Calculated properties

With GGA-PBEsol, we obtain for TlAgTe in Cmcm an energy relative to the Pnma phase of 9.72 meV/atom.